First-principles data

Crystal, Space group, Case, Theory, Remark, Result
alpha-SrSiO₃, -, -1.6% biaxial strain parallel to (100), DFT (PBEsol), without LO-TO splitting, ω_max(Γ) 1136 cm^-1
NiCu₂Y₆Mg₃, "Cmmm, no. 65", +1% biaxial strain parallel to (010), DFT (r2SCAN), -, longest Ni–X distance (X = first-shell neighbor) 2.974 angstrom; strain along the (010) plane normal -0.889 %